First-principles data

[DFT (r2SCAN)] rhombohedral CsBr3 (caesium tribromide) [R-3m, #166]: volume per atom = 38.2 A^3/atom